{"formula": "GaGeTe₃", "sg": "Cmc2₁", "xc": "r2SCAN+rVV10", "Vzz(Ga) [×10²¹ V/m²]": -2.73, "quadrupole asymmetry parameter for gallium": 0.14, "modulus of the gallium nuclear quadrupole coupling e²Qq/h [MHz]": 11.3, "highest-frequency Ga NQR line [MHz]": 5.67, "Vzz(Ge) [×10²¹ V/m²]": -0.84, "quadrupole asymmetry parameter for germanium": 0.96}